formula	system	method	remark	distance from the attacked B to the leaving N [Å]	distance from the attacked B to the molecule's attacking H [Å]	distance from the molecule's attacking H to the transferred H [Å]	distance from the leaving N to the transferred H [Å]
a-SiBCN (8 at.% H, Si$_{28}$B$_{24}$N$_{54}$C$_{8}$H$_{10}$ supercell)	reaction B-N + H2 → B-H + H-N of one molecule with one B-N bond, at one 1.4 Å bond picked as typical, with the attacked B bonded to 2 N and 1 C, and the leaving N to 1 H, 1 B and 1 Si at angles of 120° and 123° to the bond, in the product	r2SCAN+rVV10	the glass is a bond-switching model; the attacked bond doesn't fully break	1.56	1.24	2.29	1.03